Calculated properties

crystal; system; theory; remark; result
t-phase (P42/nmc) Hf0.5Zr0.5O2 with Al and Ti dopants on 6.25% and 3.12% of the cation sites and compensating vacancies on 1.56% of the O sublattice; stress-free, one quasi-random Zr15Hf14Al2TiO63 cell; r²SCAN+rVV10; the tetragonal cell is distorted, and is tetragonal only on average; volume per cation 33.18 Å³
polar orthorhombic (Pca21) Hf0.25Zr0.75O2 with Sr on 6.25% of the cation sites and compensating vacancies on 3.12% of the O sites; stress-free, one quasi-random Zr23Hf7Sr2O62 cell, uniform polarization reversal with oxygen crossing the cation planes, through Pbcm; r²SCAN+rVV10; -; "V_TS per cation 33.65 Å³; calculated energy gap (at the transition state) 3.83 eV"
ZB GaN containing 12.5% beryllium and 12.5% silicon (cation basis); stress-free, one quasi-random Ga36Be6Si6N48 cell; r²SCAN+rVV10; -; volume per cation 21.08 Å³
Li-Hf co-doped wurtzite GaN with 4.17% Li and 8.33% Hf on the cation sites; stress-free, one quasi-random Ga42Hf4Li2N48 cell, lowest unconstrained path found for polarization reversal in 48 formula units; r²SCAN+rVV10; -; "V_TS per cation 23.75 Å³; c/a at the transition state 1.637; calculated energy gap (at the transition state) 1.87 eV"
polar orthorhombic (Pca21) Hf0.5Zr0.5O2 with Li on 6.25% of the cation sites and compensating vacancies on 4.69% of the O sites; stress-free, one quasi-random Hf15Zr15Li2O61 cell; r²SCAN+rVV10; the polar phase is strongly distorted; "volume per cation 33.45 Å³; average anion off-centering along the polar direction, relative to the fluorite sites 0.193 Å"
antipolar Pbca phase of HfO2 with 12.5% Ce substitution on the cation sublattice; clamped to the polar phase's (001) plane at -2% biaxial strain, in its own lowest orientation, one quasi-random Hf28Ce4O64 cell; r²SCAN+rVV10; -; "volume per cation 33.86 Å³; in-plane film stress, averaged over the two in-plane directions (tensile > 0) -0.4 GPa"
polar orthorhombic (Pca21) Hf0.5Zr0.5O2 with Be on 3.12% of the cation sites and compensating vacancies on 1.56% of the O sites; (001) film at +2% biaxial strain, one quasi-random Zr16Hf15BeO63 cell, uniform polarization reversal with oxygen crossing the cation planes, through Pbcm; r²SCAN+rVV10; -; "V_TS per cation 33.44 Å³; calculated energy gap (at the transition state) 3.72 eV"
polar orthorhombic (Pca21) Hf0.5Zr0.5O2 with Sr on 3.12% of the cation sites and compensating vacancies on 1.56% of the O sites; clamped to the polar phase's (001) plane at +1% biaxial strain, in its own lowest orientation, one quasi-random Zr16Hf15SrO63 cell; r²SCAN+rVV10; -; "volume per cation 34.02 Å³; in-plane film stress, averaged over the two in-plane directions (tensile > 0) 2.2 GPa"